Calculated properties

formula; space group; case; theory; result; measured
Cr₃C₂; #63; uniaxial strain ∥ [010]: -1.2%; r2SCAN; "a-axis length 2.819 Å; b 9.061 Å; c 6.866 Å; calculated density 6.816 g/cm3; average nearest-neighbour interatomic distance 1.948 Å; shortest Cr–neighbor distance in the first coordination shell 1.927 Å"; unstrained Cr3C2 (orthorhombic, Pnma): density 6.68 g/cm³ (theoretical density)
NiRu7; P-6m2; -0.5% biaxial strain in the (10-10) plane; SCAN; average DOS within approximately ±0.2 eV of the Fermi level 1.050 states/eV per atom; -
CuC₂N₃; #63; uniaxial strain ∥ [001]: +2%; DSH; calculated min. direct gap 5.364 eV; -
TaCu₃; #59; -; r2SCAN; mean atomic volume 13 Å³/atom; -
CdSr₂PtO₅; #71; -; r2SCAN; ΔEf -1.7 eV per atom; -
InGaAlP₃; #156; -; PBEsol; "direction-averaged hole mass mh (harmonic mean) 0.248 m_e; G_Hill 41.59 GPa; Hill-averaged Young's modulus 105.9 GPa; elastic tensor component C11 140.6 GPa; elastic tensor component C12 49.58 GPa"; -
FeCl2F6; R-3; at 6 GPa; r²SCAN+D3(BJ); net magnetic moment μ 0.2 μB/atom; -
AlGeTaO6; P42nm; +2% uniaxial strain along [001]; BEEF-vdW; calculated energy gap 2.1 eV; -